DFT results

rVV10 run on Be6S5O (#157) finished: orientationally averaged effective hole mass (harmonic average) = 0.605 m0, Voigt–Reuss–Hill shear modulus = 73.20 GPa, Hill-averaged Young's modulus = 177.9 GPa, highest Gamma-point phonon wavenumber of the calculated cell = 645.4 cm⁻¹, mixing energy relative to BeO and BeS in the P63mc structure = 98.01 meV per atom, VRH Poisson's ratio = 0.215
PBEsol+D3(BJ) run on CsSnGaCl6 (P312) (remark: doubtful) finished: orientationally averaged effective hole mass (harmonic average) = 5.555 m0
r2SCAN run on AlPS4 (#82) (remark: doubtful) finished: orientationally averaged effective hole mass (harmonic average) = 1.040 m0
PBEsol run on BaP2O6 (P-31m) (remark: doubtful) finished: orientationally averaged effective hole mass (harmonic average) = 3.333 m0
PBEsol run on CsRb2BiF6 (#146) finished: orientationally averaged effective hole mass (harmonic average) = 2.891 m0, Voigt–Reuss–Hill shear modulus = 8.95 GPa, Hill-averaged Young's modulus = 23.82 GPa, elastic constant C11 = 43.18 GPa, elastic constant C12 = 24.93 GPa
LDA run on In2SrCl2Br2 (#12) finished: orientationally averaged effective hole mass (harmonic average) = 0.894 m0
TASK run on CdAl2O4 (#111) (remark: doubtful) finished: orientationally averaged effective hole mass (harmonic average) = 4.810 m0
rev-vdW-DF2 run on Li2HgSiSe4 (#121) (remark: doubtful) finished: orientationally averaged effective hole mass (harmonic average) = 2.226 m0
PBEsol run on Al8PAs6Sb (#160) finished: orientationally averaged effective hole mass (harmonic average) = 0.287 m0, Voigt–Reuss–Hill shear modulus = 38.36 GPa, Hill-averaged Young's modulus = 97.43 GPa, elastic constant C11 = 128.8 GPa, elastic constant C12 = 44.67 GPa
TASK run on Ba4SrAu2S4O4 (#71) (remark: doubtful) finished: orientationally averaged effective hole mass (harmonic average) = 2.940 m0
HLE16 run on YScSbAsO8 (#119) finished: orientationally averaged effective hole mass (harmonic average) = 4.277 m0
r2SCAN run on SnPbGe2Si8 (P1) finished: orientationally averaged effective hole mass (harmonic average) = 0.153 m0, highest Gamma-point phonon wavenumber of the calculated cell = 502.2 cm⁻¹, mixing energy relative to SnGeSi4 and PbGeSi4 in the Cm structure = 0.491 meV per atom